According to ωB97X-D3(BJ), the addition OsO4(g) + GeH4(g) → OsO2(GeH3O)(OH)(g) has a ΔS‡(298 K, 1 bar) relative to separated reactants on the singlet surface of -126.0 J/(mol K) and a vibrational zero-point component of Δ‡H on the singlet PES referenced to the separated reactants of -0.2 kJ/mol.
At the r²SCAN+rVV10 level, the band of the Si-C stretch of CH3 bonded to Si (mixed with the wag of SiH2 bonded to C and Si; one mode per cell) at the reacting site after the step SiH3CH3(g) → SiH2CH3* + H* (at two bonded surface atoms (bare Si and bare Si)) on otherwise H-passivated (110) surface of Si (1.3 nm² surface cell) (remark: the product may have lower forms) shows a band composition (share of the assigned motion) of 73 %.
At the HSE06 (relaxed in HSE06) level, interstitial H in amorphous In-Ga-Sn oxide (In:Ga:Sn = 4:1:1) (155-atom sample no. 5, Fermi level at the conduction band minimum, against ½H2) (remark: a learned potential made the glass; not checked against measurements) shows a formation energy at the most stable site in charge state +1 of -1.59 eV and a minimum E_form over sites (q = -1, non-hydride structures omitted at q = -1) of 1.23 eV.
According to LAK on r²SCAN geometries, an O atom (bonded to 3 In and 1 Zn; 2.92 Å from the defect) at interstitial H (charge +1; as a hydroxyl; nearest metals Zn at 2.3 Å, Zn at 2.5 Å, In at 2.8 Å, In at 2.8 Å and In at 3.0 Å) in amorphous In-Zn oxide (In:Zn = 1:3) (remark: such values missed their lab check; a learned potential made the glass; includes a lasting rearrangement of the glass) has a ¹⁷O quadrupolar coupling constant C_Q of -3.02 MHz.
At the transition-state theory on rev-vdW-DF2//r²SCAN+rVV10 level, the reaction O-H* + O-Ni(C5H5)* → (O)2Ni* + CpH (later ligand exchange; following O-H* + NiCp2 → O-Ni(C5H5)* + CpH; the grafted Ni is bonded to one O and one OH of the surface) on amorphous SiO2 with 4.1 OH per nm² (1.45 nm² cell) (remark: r2SCAN+rVV10 missed its lab check on barriers; a higher saddle may lie on the way; a lower path may exist; one patch of a glass that a learned potential made; the products lie above the transition state) shows a base-10 logarithm of the barrier-crossing rate constant in s⁻¹ at 100 °C of -2.9, a base-10 logarithm of the barrier-crossing rate constant in s⁻¹ at 200 °C of 0.4, a base-10 logarithm of the barrier-crossing rate constant in s⁻¹ at 300 °C of 2.6 and a base-10 logarithm of the barrier-crossing rate constant in s⁻¹ at 400 °C of 4.1.
According to r²SCAN (VASP), Zn substituting for Al at an intrinsic stacking fault (ISF) on (111) in aluminum nitride (space group F-43m) (net charge -1, measured from its energy in the bulk on whichever side of the polar fault is lower in energy) (remark: not checked against measurements; uncertain by about 0.02 eV from the potential step across the fault) has an E_seg (hexagonal stacking, 0.3 Å from the fault midplane toward the cation face) of 0.381 eV, a site energy at 2.2 Å from the fault center toward the anion face (hexagonal stacking) of 0.087 eV, an E_site at d = 2.8 Å from the fault center (cation-face side, cubic layer) of 0.538 eV, a site energy at 4.7 Å from the fault center toward the anion face (cubic stacking) of -0.014 eV and a site energy at 12.3 Å from the fault center toward the anion face (cubic stacking) of 0.000 eV.
According to r²SCAN+rVV10, the removal of one surface atom as ZrCl4(g) on bare m-ZrO2(001) + 8.4 HCl(ads)/nm² in a rearranged geometry (1.07 nm² supercell) (remark: not checked against measurements; a rebuilt layer, which a real surface needn't reach; an upper bound) has a removal energy at the easiest site found, with any ligands taken from the surface of 2.16 eV.
At the ωB97M-V/SMD//B3LYP-D4 level, the aqueous cleavage of the Si-O bond of Si(OSiH3)(OH)2-OSiH3 (a cluster model of SiO2) by HF2⁻ (no further explicit waters, etchant at 1 mol/L, associative path) (remark: this method missed its lab check; with so few waters the separated reactants lie too high, so the etchant seems too reactive) shows an electronic energy of the reactant complex relative to the isolated reactants of -49.1 kJ/mol, an electronic energy of transition state 1 (silicon–fluorine bond formation) referenced to the infinitely separated reactants of -27.0 kJ/mol, a ΔE_elec of the intermediate (adduct) vs. separated reactants of -44.0 kJ/mol, an electronic energy of TS2 (Si-O bond cleavage and H transfer) relative to the separated reactants of -25.6 kJ/mol and an electronic energy of the post-reactive complex measured from the reactants at infinite separation of -45.7 kJ/mol.
At the RPBE//rev-vdW-DF2 level, the reaction AlH(CH3)2* → AlH(CH3)* + CH3* on Al-terminated RuAl(100) precovered with 13.0 F per nm² (1.07 nm² cell) (remark: a bond is so stretched that an adsorbate may be little more than its pieces; the layer rearranges into a higher form than its reference, and a lower one may exist; the surface itself rearranges; the barrier may be too high, as the path starts above the reactants' lowest state; the saddle has no imaginary mode on a rigid slab; the saddle is mainly another motion than the bond's breaking) shows a reverse Ea relative to isolated adsorbed products of 2.98 eV.
At the r2SCAN meta-GGA level, Nb (space group Im-3m) (in shear on (110) along [1-10], other stresses relaxed) (remark: past the first instability in r2SCAN) shows a τ_true(γ = 7%) of 3.32 GPa, a τ_true(γ = 10.5%) of 5.16 GPa, a τ_true(γ = 14%) of 7.12 GPa, a τ_true(γ = 17.5%) of 8.59 GPa, a τ_true(γ = 19.2%) of 9.04 GPa and a τ_true(γ = 21%) of 9.15 GPa.
According to r²SCAN on HSE06 geometries, the S-Bi pair (S_Ge–Bi_Ge) in diamond-cubic germanium (space group Fd-3m) (at the measured lattice, charge 0, spin 1/2, about Cs symmetry, nucleus: Bi with 3 Ge at 2.69 to 2.72 Å, part of the defect, 3.58 Å from the atom with the most spin) (remark: this charge is never the stable one; sensitive to the k-mesh; the isotropic part lacks core polarization) has an isotropic hyperfine constant a_iso of bismuth-209 of 331 MHz and an anisotropic ²⁰⁹Bi hyperfine constant b (A∥ = a + 2b) of -11.9 MHz.
According to r²SCAN with semicore states, an O atom (bonded to 1 In and 2 Ga at 1.87 to 2.14 Å) in amorphous In-Ga oxide (In:Ga = 1:2) (defect-free, quenched sample 8) (remark: such values missed their lab check; a learned potential made the glass) has a ¹⁷O quadrupolar coupling constant C_Q of 2.86 MHz.
According to r2SCAN meta-GGA, a Zn atom (neighbours O at 1.88, 1.92, 2.10 and 2.11 Å; nearest metal Zn at 2.76 Å; 2.46 Å from the defect) at interstitial H (charge +1; as a hydroxyl; nearest metals Zn at 2.4 Å, Zn at 2.5 Å, Zn at 2.6 Å, Ga at 2.9 Å and Zn at 3.2 Å) in a-InGaZnO (In:Ga:Zn = 2:1:3) (remark: not checked against measurements; a learned potential made the glass; includes a lasting rearrangement of the glass; without the cell's charged background, about 0.2 eV higher per unit of positive charge; with the core hole its sign may differ) has an initial-state contribution to the Zn 1s binding energy shift from the average over Zn atoms in the defect-free film of 0.09 eV and a Zn 1s binding energy shift in the initial-state approximation, relative to the same atom without the defect of 0.40 eV.
At the harmonic transition-state theory on RPBE//rev-vdW-DF2 level, the reaction MoCp2Cl2* → MoCp2Cl* + Cl* on Mo(110) precovered with 3.4 C2H5 per nm² (supercell area of 1.75 nm²) (remark: any barrier to entering the layer is left out; may be too fast, as any rise to the separated fragments isn't counted) shows a base-10 logarithm of the reaction probability per incident gas molecule at 300 °C, if not blocked by the layer of -8.9.
At the PBEsol on HSE06 geometries level, the N-N pair (N_O–N_O) in argutite (germanium oxide) (charge -1, spin 1/2, about C1 symmetry, nucleus: O with 3 Ge at 1.85 to 1.91 Å, 2.71 Å from the atom with the most spin) shows a ¹⁷O A_iso of -1.73 MHz, an electron–nuclear dipolar coupling constant T for ¹⁷O (A∥ = A_iso + 2T) of -2.63 MHz, an oxygen-17 quadrupole coupling constant (QCC) of 7.31 MHz and a N↑ − N↓ in the atom's Voronoi cell of 0.013 electrons.
At the r2SCAN meta-GGA level, an excess In atom in non-crystalline Ni50Ta50 (relaxation started from the biggest holes in the network, averaged over sites) (remark: a learned potential made the glass) shows an atoms-in-molecules (AIM) charge on In in its relaxed site of -0.15 e, a V_Bader(In) at the energy minimum of 17.6 Å3, a μ(In) at the equilibrium site of 0 μ_B and a relaxed NN distance around In of 2.50 Å.